Compound & Space group & Case & Functional & Remark & Result \\
\hline
amorphous Ga-Zn-O with Ga:Zn = 1:2 & - & O atom (bonded to 1 Ga and 3 Zn; 3.43 Å from the defect) at an O vacancy holding one H (charge +1; as H on metal; the missing O was bonded to 2 Ga and 1 Zn; nearest metals Ga at 2.1 Å, Zn at 2.3 Å, Ga at 2.4 Å, Ga at 3.0 Å and Zn at 3.2 Å) & DFT (r2SCAN) & not checked against measurements; a learned potential made the glass; includes a lasting rearrangement of the glass; without the cell's charged background, about 0.2 eV higher per unit of positive charge; with the core hole its sign may differ & O 1s binding energy shift without final-state effects, relative to the O average in the defect-free film 0.02 eV; initial-state O 1s core-level binding energy shift relative to the same atom in the defect-free structure 0.09 eV \\
amorphous Ga-Zn-O with Ga:Zn = 1:5 & - & O atom (neighbours Ga at 1.83 Å (which has 4 O), Ga at 1.84 Å (4 O), Zn at 1.96 Å (4 O)), non-defective cell, melt-quench realization 4, spectrum broadened by 1 eV, photon energies calibrated using the experimental ZnO peak & r2SCAN with half a core hole & not checked against measurements; a learned potential made the glass & O K-edge XAS peak cross-section (1st of 2 peaks) 0.64 Mb; O K-edge absorption cross section at the 2nd of 2 peaks 1.58 Mb \\
reaction in which HF cleaves the Sn–N bond of SnF3-NHSn(OH)3, a model fragment of an oxidised tin nitride surface, in an aqueous medium & - & plus 3 explicit H2O, etchant conc. 1 M, route beginning with attachment of the incoming group to the metal & ωB97M-V/SMD//B3LYP-D4 & this method missed its lab check; includes the metal's uptake of water; the metal may hold too few waters; forms with a further bridge, which can be much lower, were left out & free energy of the pre-reaction complex with respect to the isolated reactants at 25 °C -154.0 kJ mol⁻¹; Gibbs energy change at 25 °C on going from the separated reactants to transition state 1 (Sn-F formation accompanied by 2 H transfers) -88.3 kJ mol⁻¹; G(intermediate) − G(separated reactants) at 25 °C (bond intact, new non-aqua ligand on the metal) -194.4 kJ mol⁻¹; ΔG_PC relative to isolated reactants (T = 25 °C) -200.8 kJ mol⁻¹ \\
α-quartz GeO2 & #152 & Ga interstitial migration, path: the lowest for long-range travel along one line, charge +3 & DFT (r2SCAN) & a rival form or path lies close; not checked against measurements & pressure derivative of the migration barrier, dE_m/dP -1.2 Å³; ∂E_m/∂ε_biax in the (001) plane, tensile strain positive -4 meV/%; minimum strain derivative of the migration barrier over orientations, uniaxial stress along [100] (tensile strain positive) -13 meV/%; (∂E_m/∂ε)_max over orientations, uniaxial stress along [100], tension positive 22 meV/% \\
SiH2N(CH3)2–H bond-breaking step SiH3N(CH3)2* → SiH2N(CH3)2* + H* on Si-terminated CoSi2(111) with 1.3 iPr-amd nm⁻² preadsorbed & - & 1.49 nm² cell, iPr-amd: N,N'-diisopropylacetamidinate & rev-vdW-DF2 & this method missed its lab check on clean surfaces' barriers; it may split as it lands & activation energy (E_a) relative to the adsorbed reactant state 0.52 eV \\
TiO2(101) (anatase, clean surface) & - & C atom (bonded to 3 H and C) of intact adsorbed BuSH, adsorption density 0.86 nm⁻² & r2SCAN ΔSCF on r2SCAN+rVV10 geometries & not checked against measurements & core-level C 1s binding-energy shift (relative to C bonded to 3 H and C in gaseous BuSH) -0.54 eV; initial-state part of the C 1s shift (relative to C bonded to 3 H and C in gaseous BuSH) 0.49 eV; final-state (screening) part of the C 1s shift (relative to C bonded to 3 H and C in gaseous BuSH) -1.03 eV \\
cubic C & #227 & substitutional Au (Au(C)), uncharged, 3 unpaired e⁻ & HSE06 (partly with r2SCAN force constants) + T-matrix & not checked against measurements; leaves out scattering by the defect's spin or reorientation; from a small supercell, whose images affect the defect strongly & lowest resonance frequency in phonon scattering from the phase shifts, including broad resonances 4.6 THz \\
α-cristobalite SiO2(101) surface with 4.9 single silanol groups per nm² & - & band of the bend of OH bonded to Si (mixed with the Si-O stretch of OH bonded to Si; motion of the slab's own bonds; the higher in wavenumber of 2 such; 2 modes per cell) at the reacting site before the step O-SiMe3* + ZrCl4 → O-ZrCl3* + SiMe3Cl (earlier: SiMe3(NMe2) binds at O-H and loses NMe2 as HNMe2), 1.6 nm² supercell & DFT (PBEsol) & such values missed their lab check in r2SCAN+rVV10 & intensity-weighted mean harmonic frequency 978 1/cm \\
gas-phase protonolysis TS for BBr3 + CH3C(O)OH → BBr2OC(CH3)(O) + HBr & - & reaction path with 2S+1 = 1 & ωB97X-D3(BJ) & - & d(B–Br) of the breaking bond 2.54 Å; Mayer bond order for the B-Br bond being cleaved 0.43; d(H–O) of the breaking bond 1.43 Å; Mayer bond order for the H-O bond being cleaved 0.23; distance between the B and O atoms of the bond being made 1.41 Å; Mayer bond index for the forming B-O bond 1.17 \\
corundum (Al2O3) & - & Al-site La complexed with Al-site La (La(Al)–La(Al)), charge +1, spin 1/2, about C1 symmetry, nucleus: Al with 6 O at 1.81 to 1.97 Å, 1.97 Å from the atom with the most spin & DD-PBE0 on HSE06 geometries & the sign means little, as η is near 1 & ²⁷Al C_Q -6.05 MHz \\
reaction SiH2SiH2* → 2 SiH2* on Si-terminated ZrSi2(021) (axes c < a < b) & - & - & r2SCAN+rVV10//rev-vdW-DF2 & not checked against measurements & reaction energy at infinite separation of the adsorbed species 0.21 eV \\
inverse spinel Zn2SnO4 & #91 & Sn-site Ba (Ba(Sn)), atoms exchanged with reservoirs of the pure elements & hybrid DFT (HSE06) & not checked against measurements & formation energy for E_F in the middle of the band gap 4.05 eV; thermodynamically stable charge state at E_F = E_VBM + E_g/2 -1 e; E_f(q = +3, E_F = E_VBM) 1.74 eV; E_f(q = +1, E_F = E_VBM) 3.08 eV; E_f(q = -1, E_F = E_VBM) 5.70 eV; E_f(q = -2, E_F = E_VBM) 7.40 eV \\
cubic Al3Sc & #221 & F atoms dispersed at random in the lattice interstices, defect-to-lattice-site ratio 12.0:100 & DFT (PBEsol) & the interstitials may not be on their most stable site; not fully relaxed & r.m.s. atomic displacement √⟨u²⟩ relative to the lattice sites 0.21 Å; ε₁,max over all cells, relative to the perfect crystal at equal volume, ±2 points 0.5 %; average interstitial–Al coordination number 2.3; average interstitial–Sc coordination number 0.9 \\
amorphous Ga-Zn oxide (Ga:Zn = 2:1) & - & O atom (of a hydroxyl; neighbours Zn at 1.98 Å (which has 4 O), Ga at 2.03 Å (5 O); H at 0.968 Å; 0.97 Å from the defect) at interstitial H (charge +1; as a hydroxyl; nearest metals Zn at 2.3 Å, Ga at 2.4 Å, Zn at 2.8 Å, Ga at 3.0 Å and Ga at 3.1 Å), 1 eV broadening, energy scale calibrated to ZnO's measured peak & LAK with a full core hole on r2SCAN geometries & such values missed their lab check; a learned potential made the glass & oxygen K-edge XAS onset (0.25 Mb cross-section threshold) 533.32 eV; O K-edge XAS intensity-weighted average energy (IWAE, 528–548 eV) 539.54 eV; photon energy of the 1st of 3 absorption maxima at the oxygen K edge 535.4 eV; O K-edge NEXAFS peak energy (2nd peak out of 3) 540.2 eV; oxygen K-edge NEXAFS peak position (3rd peak out of 3) 545.1 eV \\
a-GeS2 & - & reaction S-S + H2O → S-OH + H-S of one molecule with one S-S bond, at one typical 2.02 Å bond, attacked S bonded to 1 S and 1 Ge, leaving S bonded to 1 S and 1 Ge at 105° to the bond & PBE0-D3(BJ) on r2SCAN+rVV10 geometries & the same calculation in r2SCAN+rVV10 missed its lab check on reaction energies; a learned potential made the glass & reaction energy relative to the gas-phase molecule and the pristine glass (negative = exothermic) 0.71 eV \\
bare Rh(111) & - & band of the bend of CH bonded to two C and Co (the 5th highest in wavenumber of 6 such; 2 modes per cell) at the reacting site after the step CoCp(CO)2 → Co(C5H5)(CO)* + CO*, 1.0 nm² cell & DFT (PBEsol) & not checked against measurements; the product may have lower forms & IR intensity per cell from the dynamic dipole normal to the surface 0.6 km/mol \\
WC & P-6m2 & WC-type structure, under a constant hydrostatic pressure of 8 GPa, in tension along [0001], other stresses relaxed, stress and strain counted from the hydrostatic state & DFT (r2SCAN) & - & interatomic distance of the most elongated W-C neighbor pair at 12.5% strain in tension 2.280 Å \\
bare Si0.5Ge0.5(100) slab with surface dimers buckled in a p(2 × 2) pattern & - & N atom (in H6NSi2; bonded to 2 Si, and to Si of the surface) of reacted trisilylamine (split into SiH3 (on Ge) and H6NSi2 (on Si)), adsorption density 0.82 nm⁻² & r2SCAN+rVV10 & one random arrangement of the alloy; other products may be lower & internuclear distance of the nitrogen-silicon bond 1.74 Å; bond length between adsorbate N and surface Si 1.75 Å; vertical offset Δz from the highest non-H atom of the pre-adsorption surface 1.2 Å \\
single Sr atom on freestanding 1T-HfS2 monolayer with two S vacancies at nearest sites on opposite faces & - & - & rev-vdW-DF2 on r2SCAN+rVV10 geometries & not checked against measurements; assumes that the spin changes freely & E_b for penetration through the sheet, from the landing site 1.84 eV \\
clean Si(111)-2×2 with adatoms & - & band of the antisymmetric As-H stretch of AsH2 bonded to Si (one mode per cell) at the reacting site after the step AsH3(g) → AsH2* + H* (at an adatom and the nearest rest atom (bare Si and bare Si)), 1.5 nm² supercell & r2SCAN+rVV10 & the product may have lower forms & harm. freq. 2178 1/cm; anharmonic vibrational frequency in the Morse approximation 2101 1/cm; vibrational wavenumber in the harmonic approximation with hydrogen exchanged for deuterium 1551 1/cm \\
ordered Hf0.5Zr0.5O2 & #7 & Hf-site W complexed with Zr-site Al (W(Hf)–Al(Zr)), spin-1/2 center of approximate C1 symmetry in the 0 charge state, polar o-phase, Hf and Zr ordered on alternate (001) planes & PBEsol on HSE06 geometries & - & spin population summed over all Al atoms 0.00 electrons; spin population summed over all Hf atoms 0.03 electrons; spin population summed over all O atoms 0.25 electrons; spin population summed over all W atoms 0.67 electrons; spin population summed over all Zr atoms 0.05 electrons \\
outward migration of nitrogen at the Si/Ti-terminated (0001) surface of Ti5Si3 & - & N coverage 4.2 atoms/nm² (2 per cell), most weakly bound atom moving from its most stable subsurface site (depth ≤ 2.15 Å) to its most stable surface site, the rest staying adsorbed & BEEF-vdW + harmonic transition-state theory on rescaled rev-vdW-DF2 geometries and vibrations & not checked against measurements; a whole plane shifted sideways, so it may depend on the slab's size; a lower route may have been missed; rough, as the saddle is mainly a motion of other atoms & log₁₀ rate constant (s⁻¹) at 200 °C -20.4; log₁₀ rate constant (s⁻¹) at 300 °C -14.5; log₁₀ rate constant (s⁻¹) at 400 °C -10.4 \\
an extra Ge atom in amorphous SiO2 with one OH group to six Si & - & charge +2, Fermi level at mid-gap, mean over cells' lowest sites & HSE06 on r2SCAN geometries & not checked against measurements; the glass is a bond-switching model & solution energy referenced to the isolated Ge atom -1.20 eV \\
4H-SiC & P63mc & B on Si's site next to Mg on Si's site, in its lowest form at each charge & hybrid DFT (HSE06) & the spin is unsure; not checked against measurements & lowest eigenvalue of the elastic dipole tensor in charge state 0 (positive for lattice expansion) -1.1 eV; intermediate eigenvalue of the elastic dipole tensor in charge state 0 (positive for lattice expansion) 1.1 eV; largest principal value of the elastic dipole tensor in charge state 0 (positive for lattice expansion) 3.5 eV \\
Si3H8* dissociation into SiH3SiHSiH3* and H* on Si-terminated Mo3Si(110) with 5.9 preadsorbed I atoms per nm² & - & 1.35 nm² surface supercell & rev-vdW-DF2 & this method missed its lab check on clean surfaces' barriers; an adsorbate has partly split; the layer rearranges into a higher form than its reference, and a lower one may exist & reverse activation barrier from the separately adsorbed products 0.41 eV \\
polar orthorhombic (Pca21) Hf0.5Zr0.5O2 with Sr on 3.12% of the cation sites and Ta on 6.25% of the cation sites & - & stress-free, one quasi-random Zr15Hf14Ta2SrO64 cell & DFT (PBEsol) & not checked against measurements & direction-averaged optical permittivity 5.36 \\
hydroxylated (0001) slab of wurtzite ZnO (bridging OH: 5.6 nm⁻²) & - & surface Zn atom (bonded to 3 O, and to O of the adsorbate; 1.3 Å below the adsorbate-free surface's top heavy atom) beside the adsorbed product of the step O-SnMe3* + H2O → O-SnMe2(OH)* + CH4 (earlier: SnMe4 binds at O-H and loses Me as CH4), adsorption density 0.92 nm⁻² & r2SCAN ΔSCF on r2SCAN+rVV10 geometries & its lab check passed, but had no case like this; the slab has an unscreened polarization field; the product may have lower forms & final-state contribution to the Zn 2p3/2 core-level shift relative to the substrate peak 0.13 eV \\
[VO(C6H6O7)(OH)(H2O)]⁰(aq) & - & distorted octahedral, singlet, ligand bound by 1 alcohol O and 2 carboxyl O, protonated at carboxyl O ×2; ligand, in any protonation state: citrate & B3LYP-D4/C-PCM with no outer waters & - & O–H bond length for the most positively charged H 0.973 Å; vibrational zero-point energy 454.2 kJ mol⁻¹; number of atoms directly bonded to the vanadium atom 6 \\
HI* on Ir(111) at an acac precoverage of 3.1 nm⁻² & - & 1.61 nm² cell, acac: acetylacetonate & RPBE//rev-vdW-DF2 & the same calculation in rev-vdW-DF2 missed its lab check on clean surfaces; an adsorbed state may be short-lived; the layer has a lower arrangement that the search missed; the search may have missed a lower arrangement of the layer; the clean surface was searched harder than the layer; the clean surface's cell may differ in width; it binds differently on the clean surface & change in adsorption energy relative to the clean surface (positive = weaker binding) 0.24 eV \\
clean nickel (111) surface & - & ordered monolayer of the thiol C11H24OS (R-SH → RS* + ½ H2, R = 11-hydroxyundecyl), 2-molecule cell, 5.5 molecules/nm² & rev-vdW-DF2 & this kind of calculation missed its lab check & monolayer thickness (top atom of the uncoated surface to top atom of the molecules, excluding H) 15.8 Å \\
amorphous In-Ga-Zn oxide (In:Ga:Zn = 1:2:1) & - & O atom (bonded to 1 In and 2 Ga; to 1 In and 3 Ga without the defect; 2.59 Å from the defect) at an O vacancy (charge +2; the missing O was bonded to 1 In and 3 Ga; nearest metals In at 2.0 Å, Ga at 2.3 Å, Ga at 2.3 Å, Ga at 2.6 Å and Ga at 3.4 Å) & DFT (r2SCAN) & not checked against measurements; a learned potential made the glass; includes a lasting rearrangement of the glass; without the cell's charged background, about 0.2 eV higher per unit of positive charge; with the core hole its sign may differ & O 1s binding energy shift without final-state effects, relative to the O average in the defect-free film 0.49 eV; initial-state O 1s core-level binding energy shift relative to the same atom in the defect-free structure 0.09 eV \\
α-Ga2O3 (R-3c) with W/(W+Ga) = 3.12% (1.3×10²¹ cm⁻³) & - & periodic neutral dopants, r2SCAN lattice of the undoped material, dopant site symmetry 3, SOC not included & DFT (r2SCAN) & not checked against measurements & band center of the minority-spin W d impurity band in the conduction band relative to E_VBM 6.11 eV; bottom of the minority-spin tungsten d level in the conduction band above the valence band edge 6.03 eV; top of the spin-minority W d states lying in the conduction band relative to the valence band maximum 6.21 eV; occupation of the minority-spin W d state in the CB 0.0 %; share on W of the minority-spin W d level in the conduction band 68 % \\